DFT results

wurtzite zinc(II) oxide, Mg–vacancy defect pair (MgZn–VO), total spin moment of 1 μB in the +1 charge state and 0 μB in the 0 charge state; HISS (remark: one charge is never the lowest (negative U); the pair isn't bound at some charges; such barriers missed their lab check, and real ones can be far lower); Marcus barrier for electron capture in charge state +1 0.00 eV; classical barrier for hole capture at charge state 0 (configuration-coordinate diagram) 0.19 eV; nonradiative hole capture barrier in the Marcus approximation, charge state 0 before capture 0.17 eV
(10-14) surface of MnCl2, reaction Mn(C2H5)* + Cl* → Mn vacancy + MnCl(C2H5)(g) at a top Mn atom (originally bonded to 5 Cl), 1.58 nm² surface cell; HSE06-D3(BJ)//r²SCAN+rVV10 (remark: not checked against measurements); etch product desorption energy 2.47 eV